Sn at the Σ9 symmetric tilt grain boundary with [1-10] tilt axis and (114) habit plane in fcc Rh, solute at its minimum-energy site, area per solute 1.23 nm² / r²SCAN / shortest Sn–Rh interatomic distance involving the solute 2.69 angstrom / q_Bader of the Sn solute 0.85 e / V_Voronoi of the Sn solute 15.9 Å3